DFT results

According to r2SCAN+rVV10, the reaction Si-O + NH3 → Si-NH2 + H-O of one molecule with one Si-O bond in a-Y2Si2O7 (at the TS for cleavage of one typical Si–O bond (length 1.67 Å, Si–O–Si angle 123°, Si center bound to 4 O, departing O to 2 Si)) (remark: a learned potential made the glass; other bonds change too) has a distance from the attacked Si to the leaving O of 2.27 Å, a distance from the attacked Si to the molecule's N of 1.90 Å, a distance from the molecule's N to the transferred H of 1.02 Å and a distance from the leaving O to the transferred H of 1.87 Å.
According to r2SCAN+rVV10, the reaction Si-OH + CH3OH → Si-OCH3 + H2O of one molecule with one Si-OH bond in amorphous SiO2 with one OH group to six Si (modelled as Si36O75H6) (at one 1.61 Å bond picked as typical, with the attacked Si bonded to 4 O, and the leaving O to 1 H and 1 Si at an angle of 127° to the bond, with the molecule beside it, before it reacts) (remark: the glass is a bond-switching model) has a distance from the attacked Si to the leaving O of 1.61 Å, a distance from the attacked Si to the molecule's O of 3.57 Å, a distance from the molecule's O to the transferred H of 0.97 Å and a distance from the leaving O to the transferred H of 3.98 Å.
At the r2SCAN+rVV10 level, the reaction Si-O + H2 → Si-H + H-O of one molecule with one Si-O bond in SiOₓ (amorphous, x = 1.5, cell formula Si44O66) (at one 1.66 Å bond picked for a low transition state, with the attacked Si bonded to 2 O and 2 Si, and the leaving O to 2 Si at an angle of 147° to the bond, in the product) (remark: the glass is a bond-switching model) shows a distance from the attacked Si to the leaving O of 3.17 Å, a distance from the attacked Si to the molecule's attacking H of 1.51 Å, a distance from the molecule's attacking H to the transferred H of 1.55 Å and a distance from the leaving O to the transferred H of 0.97 Å.
According to r2SCAN+rVV10, the reaction Si-O + HCl → Si-Cl + H-O of one molecule with one Si-O bond in amorphous SiOₓ with x = 1.75 (modelled as Si40O70) (at one 1.65 Å bond picked for a low transition state, with the attacked Si bonded to 3 O and 1 Si, and the leaving O to 2 Si at an angle of 146° to the bond, in the product) (remark: the glass is a bond-switching model) has a distance from the attacked Si to the leaving O of 3.17 Å, a distance from the attacked Si to the molecule's Cl of 2.12 Å, a distance from the molecule's Cl to the transferred H of 2.04 Å and a distance from the leaving O to the transferred H of 0.97 Å.
According to r2SCAN+rVV10, the reaction Si-O + CH3OH → Si-OCH3 + H-O of one molecule with one Si-O bond in Si28B6P4O75 model of BPSG with three B and two P for every 14 Si (at one 1.66 Å bond picked for a low transition state, with the attacked Si bonded to 4 O, and the leaving O to 1 P and 1 Si at an angle of 123° to the bond, with the molecule beside it, before it reacts) (remark: the glass is a bond-switching model; other bonds change too) has a distance from the attacked Si to the leaving O of 1.66 Å, a distance from the attacked Si to the molecule's O of 3.43 Å, a distance from the molecule's O to the transferred H of 0.98 Å and a distance from the leaving O to the transferred H of 3.79 Å.
According to r2SCAN+rVV10, the reaction Si-O + NH3 → Si-NH2 + H-O of one molecule with one Si-O bond in amorphous HfSiO4 (at one 1.6 Å bond picked for a low transition state, with the attacked Si bonded to 4 O, and the leaving O to 2 Si at an angle of 130° to the bond, in the product) (remark: a learned potential made the glass; the attacked bond doesn't fully break) has a distance from the attacked Si to the leaving O of 1.86 Å, a distance from the attacked Si to the molecule's N of 1.71 Å, a distance from the molecule's N to the transferred H of 2.77 Å and a distance from the leaving O to the transferred H of 1.00 Å.
According to r2SCAN+rVV10, the reaction Si-O + HF → Si-F + H-O of one molecule with one Si-O bond in amorphous CaMgSi2O6 (at one 1.67 Å bond picked as typical, with the attacked Si bonded to 4 O, and the leaving O to 2 Si and 1 Ca at angles of 88° and 111° to the bond, in the product) (remark: a learned potential made the glass; other bonds change too) has a distance from the attacked Si to the leaving O of 3.07 Å, a distance from the attacked Si to the molecule's F of 1.70 Å, a distance from the molecule's F to the transferred H of 1.66 Å and a distance from the leaving O to the transferred H of 0.97 Å.
At the r2SCAN+rVV10 level, the reaction Si-O + CH3OH → Si-OCH3 + H-O of one molecule with one Si-O bond in a-La2Si2O7 (at one 1.63 Å bond picked for a low transition state and for a low product, with the attacked Si bonded to 4 O, and the leaving O to 1 Si and 2 La at angles of 100° and 130° to the bond, with the molecule beside it, before it reacts) (remark: a learned potential made the glass; other bonds change too) shows a distance from the attacked Si to the leaving O of 1.63 Å, a distance from the attacked Si to the molecule's O of 3.37 Å, a distance from the molecule's O to the transferred H of 0.99 Å and a distance from the leaving O to the transferred H of 1.82 Å.
At the r2SCAN+rVV10 level, the reaction Si-O + HBr → Si-Br + H-O of one molecule with one Si-O bond in fluorinated silica glass (SiOF) at 7 at.% F (simulated as Si36F8O68) (at one 1.63 Å Si–O bond picked for a low product, with the attacked Si bonded to 4 O, and the leaving O to 2 Si at 128° to the bond, with the molecule next to it before reaction) (remark: the glass is a bond-switching model) shows a distance from the attacked Si to the leaving O of 1.63 Å, a distance from the attacked Si to the molecule's Br of 3.76 Å, a distance from the molecule's Br to the transferred H of 1.42 Å and a distance from the leaving O to the transferred H of 3.61 Å.
According to r2SCAN+rVV10, the reaction Si-O + H2 → Si-H + H-O of one molecule with one Si-O bond in a-ZrSiO4 (in the product, for one typical 1.65 Å Si–O bond, with the attacked Si bonded to 4 O and the leaving O to 1 Si and 2 Zr at 98° and 139° to the bond) (remark: a learned potential made the glass; the attacked bond doesn't fully break) has a distance from the attacked Si to the leaving O of 1.99 Å, a distance from the attacked Si to the molecule's attacking H of 1.53 Å, a distance from the molecule's attacking H to the transferred H of 1.94 Å and a distance from the leaving O to the transferred H of 0.99 Å.